DFT results

freestanding (111) membrane of 2 cation layers taken from the rhombohedral R3 polymorph of HfO2, indexed on a 5.1 × 5.1 × 5.1 Å cell, bare, faces named by its polarization as cut
functional: r2SCAN+rVV10
remark: not checked against measurements; the film left that phase as it relaxed, and what it became depends on the search; the k-mesh can miss a band edge
ionization energy at the positive polar face: 7.25 eV
ionization potential (IP) of the negative polar face: 7.25 eV
Eea (positively polarised face): 2.21 eV
electron affinity of the negative polar surface: 2.21 eV
calculated band gap (counting any surface states): 5.05 eV

a free-standing (110) film of 6 cation layers cut from tetragonal (P42/nmc) Hf0.5Zr0.5O2, indexed on a 3.6 × 3.6 × 5.2 Å cell, Hf and Zr in alternate planes, with 1 × (O replaced by 2 F) on each face per 26 Å² cell
functional: HSE06 on r2SCAN+rVV10 geometries
remark: this method missed its lab check; it may have no barrier to the lower form; only metastable; the k-mesh can miss a band edge
ionisation energy I from bulk Ev at the face with higher E_vac: 9.39 eV
IP (bulk VBM, lower-vacuum-level side): 9.32 eV

a free-standing (001) film of 4 cation layers cut from polar orthorhombic (Pca21) ZrO2, polar axis c, with 2 H2O taken up on each face and 1 × (H⁺ taken off on the positive face and H⁺ added on the negative face) per 27 Å² cell
functional: r2SCAN+rVV10
remark: the same calculation in HSE06 missed its lab check; sensitive to the arrangement of H; the k-mesh can miss a band edge
bulk-based ionization potential (IP) of the positive polar face: 6.10 eV
ionization energy (IE) from the bulk VBM at the face with negative polarization charge: 5.70 eV

(11-20) slab in vacuum with 10 cation layers cleaved from bulk wurtzite GaN (space group P6_3mc), with 1 HF taken up on each face per 29 Å² cell
functional: r2SCAN+rVV10
remark: not checked against measurements; sensitive to the arrangement of H; the k-mesh can miss a band edge
mean ionization potential (IP) of the top and bottom surfaces: 6.92 eV
electron affinity averaged over both surfaces: 4.72 eV
calculated band gap (counting any surface states): 2.19 eV

unsupported (-201) nanosheet of 4 cation layers taken from the θ polymorph of Al2O3 (C2/m), indexed on a 11.8 × 2.9 × 5.6 Å cell, bare
functional: one-shot HSE06 on r2SCAN+rVV10 orbitals and geometries
remark: not checked against measurements; the film left that phase as it relaxed, and what it became depends on the search; the k-mesh can miss a band edge
mean ionization potential (IP) of the top and bottom surfaces: 8.82 eV
electron affinity averaged over both surfaces: 2.76 eV
calculated band gap (counting any surface states): 6.06 eV